Computed values

r2SCAN run on FrZnH3 (francium zinc hydride) [No. 14] finished: minimum Zn–H interatomic distance = 1.60 Å, minimum Fr–H interatomic distance = 3.18 Å
r2SCAN run on Ti10FeAs5 (titanium iron arsenide) [No. 97] finished: N_3d(E_F) of Ti in states/(eV·Ti atom) = 0.86, N_3d(E_F) of Fe in states/(eV·Fe atom) = 0.75, N_4s(E_F) of As in states/(eV·As atom) = 0.006, N_4p(E_F) of As in states/(eV·As atom) = 0.056
r2SCAN run on LaScCu2Si2 (lanthanum scandium copper silicide) [No. 164] finished: calculated band-gap energy = 0.00 eV
r2SCAN run on LiSiBS4 [No. 82] finished: ΔE_hull = 18 meV per atom, atomization energy per atom = 4.31 eV per atom, ρ_calc = 2.25 g/cc